DFT results

Formula, Method, Remark, "log10(k1/s⁻¹), forward step, T = 200 °C", "log10(k1/s⁻¹), forward step, T = 300 °C", "log10(k1/s⁻¹), forward step, T = 400 °C", "log10 of the reverse rate coefficient in s⁻¹ per surface site at 300 °C, for unit coverages of the reacting species"
Ru(C₂H₅)* → Ru(C₂H₄)* + H* on Ru(0001), harmonic transition-state theory on r2SCAN+rVV10//rev-vdW-DF2, "the same calculation in rev-vdW-DF2 missed its lab check on barriers; the barrier may be too low, as DFT didn't follow the whole path", 11.9, 12.1, 12.2, 7.8
the reaction PFO* → PF* + O* on Mo(110), harmonic transition-state theory on RPBE//rev-vdW-DF2, -, 8.2, 9.0, 9.6, -4.1